Simulation summary

formula; symmetry; system; method; result
CaMgIn; P4/nmm; -; DFT-HSE06; calculated band gap 0.00 eV
Ta8Al; I4/mmm; neutral Ta vacancy (next to 1 Al and 13 Ta), 27-atom cell, Al-rich; DFT-PBEsol; formation energy 3.06 eV